With r2SCAN-L, we obtain for caesium bismuth bromide (Cs₃Bi₂Br₉) (P-3m1) a formation energy of -1.38 eV/atom.
Calculations on CsCl-type HfRh with revPBE yield a longitudinal speed of sound of 3.94 km/s, a transverse speed of sound of 1.39 km/s and a Debye temperature of 173 K. Experiment gives HfRh (phase not stated) a Debye temperature of 270 K (calorimetric, annealed 3 h at 1600 C).
With LDA, we obtain for sodium iodide (NaI) (Fm-3m) a longitudinal speed of sound of 2.94 km/s, a transverse speed of sound of 1.63 km/s and a Debye temperature of 170 K. Experimentally, it has a longitudinal speed of sound of 2.731 km/s (NaCl structure, polycrystal, derived from elastic constants and density, VRH average), a transverse speed of sound of 1.518 km/s (NaCl structure, polycrystal, derived from elastic constants and density, VRH average) and a Debye temperature of 157 K (from elastic constants).
Calculations on KI (Fm-3m) with PBEsol, Reuss's bound at 300 K, on the crystal relaxed again in that yield a bulk modulus of 10 GPa. As measured, it has a bulk modulus of 12 GPa (B1 (NaCl-type)).